Simulation summary

| Formula | Theory | Remark | 0 K thermochemical limit for the reaction [eV] |
|---|---|---|---|
| dissociative ionization of gas-phase SiF3(NH3) by electron impact to give SiF2(NH3)⁺ + F + 2e⁻ | CCSD(T)//ωB97X-D3(BJ) | not checked against measurements | 12.29 |